Computed values

At the r2SCAN+rVV10 level, C20H16ClNO (space group P-1) shows a theoretical direct band gap of 1.85 eV.